We ran ωB97X-D3(BJ) on an intermediate of the gas-phase ligand exchange TiI4 + AlCl3 → TiClI3 + AlCl2I (singlet, with both the old and the new bonds) and found that its S$_{rel}$ (298 K, 1 bar, separated reactants as zero) is -153.3 J/(mol K) and its q$_{Hirshfeld}$ (first reactant fragment) is 0.14 e.
We ran ωB97X-D3(BJ) on the reactant complex of the gas-phase ligand exchange MoH2Cp2 + Al(CH3)3 → MoH(CH3)Cp2 + AlH(CH3)2 (spin singlet) and found that its S$_{rel}$ (298 K, 1 bar, separated reactants as zero) is -185.6 J/(mol K), its length of the extra molybdenum-aluminum bond connecting the two reaction partners is 3.05 Å, its MBO of the extra Mo–Al bond between the two reactants is 0.31 and its q$_{Hirshfeld}$ (first reactant fragment) is 0.37 e.
We ran ωB97X-D3(BJ) on the product complex of the gas-phase ligand exchange SiHCl3 + AlH(CH3)2 → SiH2Cl2 + Al(CH3)2Cl (singlet) and found that its S$_{rel}$ (298 K, 1 bar, separated reactants as zero) is -153.3 J/(mol K), its length of the extra chlorine-aluminum bond connecting the two reaction partners is 2.55 Å, its MBO of the extra Cl–Al bond between the two reactants is 0.32 and its q$_{Hirshfeld}$ (first reactant fragment) is -0.02 e.
We ran ωB97X-D3(BJ) on the reactant complex of the gas-phase abstraction Ir(MeCp)(cod) + CH3 → Ir(cyclo[CH2CH2CHCHCH2CHCHCH])(MeCp) + CH4 (doublet; cod: 1,5-cyclooctadiene) and found that its S$_{rel}$ (298 K, 1 bar, separated reactants as zero) is -100.1 J/(mol K), its q$_{Hirshfeld}$ (first reactant fragment) is 0.01 e and its total spin population on the atoms of the first reactant is 0.02.
When the gas-phase Si(OCH$_{3}$)$_{4}$···Al(CH$_{3}$)$_{3}$ adduct formed prior to ligand exchange to Si(CH$_{3}$)(OCH$_{3}$)$_{3}$ and Al(CH$_{3}$O)(CH$_{3}$)$_{2}$ (spin singlet) is calculated with ωB97X-D3(BJ), the S$_{rel}$ (298 K, 1 bar, separated reactants as zero) is -183.8 J/(mol K) and the q$_{Hirshfeld}$ (first reactant fragment) is 0.30 e.
We ran ωB97X-D3(BJ) on an intermediate of the gas-phase oxidative addition Rh(C2H4)Cp + SiH2Cl2 → Rh(SiH2Cl)(C2H4)CpCl (singlet, both breaking and forming bonds present, off the reaction path) and found that its S$_{rel}$ (298 K, 1 bar, separated reactants as zero) is -171.6 J/(mol K) and its q$_{Hirshfeld}$ (first reactant fragment) is 0.06 e.
When the product complex for the gas-phase abstraction reaction NbCl$_{5}$ + SiH$_{3}$ → NbCl$_{4}$ + SiH$_{3}$Cl (S = 1/2) is calculated with ωB97X-D3(BJ), the S$_{rel}$ (298 K, 1 bar, separated reactants as zero) is -123.2 J/(mol K), the q$_{Hirshfeld}$ (first reactant fragment) is -0.18 e and the total spin population on the atoms of the first reactant is 1.00.
We ran ωB97X-D3(BJ) on the product complex of the gas-phase ligand exchange Al(N(CH3)2)3 + BH3 → AlH(N(CH3)2)2 + BH2N(CH3)2 (singlet) and found that its S$_{rel}$ (298 K, 1 bar, separated reactants as zero) is -181.5 J/(mol K), its length of the extra nitrogen-boron bond connecting the two reaction partners is 1.61 Å, its MBO of the extra N–B bond between the two reactants is 0.72 and its q$_{Hirshfeld}$ (first reactant fragment) is 0.34 e.
When the reactant complex of the gas-phase reaction Ru(chd)(CO)2 + C6H5OH → RuH(OC6H5)(chd)(CO)2 (singlet; second reactant: a molecular model of a phenolic hydroxyl; surface modeled: an oxidised carbon mask, or a resist; chd: 1,3-cyclohexadiene) is calculated with ωB97X-D3(BJ), the S$_{rel}$ (298 K, 1 bar, separated reactants as zero) is -185.9 J/(mol K), the r(Ru-C) for the shorter additional inter-reactant bond is 2.54 Å, the Mayer BO (Ru-C, shorter additional reactant–reactant bond) is 0.22, the r(Ru-C) for the longer additional inter-reactant bond is 2.74 Å, the bond order (Mayer) of the longer extra ruthenium–carbon bond joining the two reactants is 0.15 and the q$_{Hirshfeld}$ (first reactant fragment) is -0.10 e.
When the reactant complex of the gas-phase oxidative addition Rh(acac) + CH3OH → RhH(CH3O)(acac) (triplet; acac: acetylacetonate) is calculated with ωB97X-D3(BJ) (remark: a ground state's spin is unsure), the S$_{rel}$ (298 K, 1 bar, separated reactants as zero) is -145.0 J/(mol K).
We ran ωB97X-D3(BJ) on the entrance-channel complex for gas-phase formation of Ga(SiCl$_{2}$F)F$_{2}$ from GaF$_{3}$ and SiCl$_{2}$ by insertion (spin singlet) and found that its S$_{rel}$ (298 K, 1 bar, separated reactants as zero) is -151.1 J/(mol K), its length of the extra gallium-chlorine bond connecting the two reaction partners is 2.21 Å, its MBO of the extra Ga–Cl bond between the two reactants is 0.79 and its q$_{Hirshfeld}$ (first reactant fragment) is -0.09 e.
We ran ωB97X-D3(BJ) on the reactant complex of the gas-phase reaction Si(CH3)3(OCH3) + cyclo[OSiH2OSiH2] → Si(CH3)3(OSiH2OSiH2OCH3) (singlet; second reactant: a molecular model of a siloxane ring of two Si; surface modeled: silica) and found that its S$_{rel}$ (298 K, 1 bar, separated reactants as zero) is -164.6 J/(mol K) and its q$_{Hirshfeld}$ (first reactant fragment) is 0.18 e.
We ran ωB97X-D3(BJ) on the pre-reactive complex for gas-phase ligand exchange between PtCl₂(CO)₂ and SiH₂I₂ to form PtClI(CO)₂ and SiH₂ClI (spin-zero state) and found that its S$_{rel}$ (298 K, 1 bar, separated reactants as zero) is -159.4 J/(mol K) and its q$_{Hirshfeld}$ (first reactant fragment) is 0.01 e.
We ran ωB97X-D3(BJ) on the pre-reactive complex for gas-phase ligand exchange between Nb(CH₃)₃Cl₂ and AlCl₃ to form Nb(CH₃)₂Cl₃ and Al(CH₃)Cl₂ (spin-zero state) and found that its S$_{rel}$ (298 K, 1 bar, separated reactants as zero) is -177.6 J/(mol K), its length of the extra chlorine-aluminum bond connecting the two reaction partners is 2.24 Å, its MBO of the extra Cl–Al bond between the two reactants is 0.69 and its q$_{Hirshfeld}$ (first reactant fragment) is 0.21 e.
When the reactant complex of the gas-phase reaction Al(CH3CH(CH3)O)(CH3)2 + B(OH)(OSiH3)2 → Al(OB(OSiH3)2)(CH3CH(CH3)O)(CH3) + CH4 (singlet; second reactant: a molecular model of boron's hydroxyl; surface modeled: silica) is calculated with ωB97X-D3(BJ), the S$_{rel}$ (298 K, 1 bar, separated reactants as zero) is -218.1 J/(mol K), the length of the extra oxygen-boron bond connecting the two reaction partners is 1.53 Å, the MBO of the extra O–B bond between the two reactants is 0.70 and the q$_{Hirshfeld}$ (first reactant fragment) is 0.16 e.
When the reactant-side complex (gas-phase addition, RuOF$_{4}$ + H$_{2}$O → Ru(OH)$_{2}$F$_{4}$) (spin singlet) is calculated with ωB97X-D3(BJ) (ωB97X-V for some structures), the S$_{rel}$ (298 K, 1 bar, separated reactants as zero) is -129.6 J/(mol K).